[r2SCAN meta-GGA] ZnO (F-43m): E_above_hull = 9 meV per atom, atomization energy per atom = 3.78 eV atom⁻¹, theoretical density = 5.73 g/cm3; vs experiment: ZnO (P63mc): cohesive energy = 728.18 kJ/mol (enthalpy of atomisation at 298.15 K); ZnO (wurtzite, P63mc): density = 5.7 g/cm³ (300 K)
[r2SCAN+rVV10] MgHgSeS (R3m): E_above_hull = 99 meV per atom, atomization energy per atom = 2.96 eV atom⁻¹, theoretical density = 5.44 g/cm3, energy of formation including the spin-orbit interaction = -0.886 eV atom⁻¹
[r2SCAN+rVV10] F6SnZr (P2/c, no. 13): E_above_hull = 0.0 meV per atom, atomization energy per atom = 5.32 eV atom⁻¹, theoretical density = 5.01 g/cm3, energy of formation including the spin-orbit interaction = -3.471 eV atom⁻¹; vs experiment: F6SnZr (phase not stated): density = 4.21 g/cm³ (298 K)
[r2SCAN meta-GGA] SrAg2V4O12 (P4/nbm): E_above_hull = 0.0 meV per atom, atomization energy per atom = 5.51 eV atom⁻¹, theoretical density = 4.20 g/cm3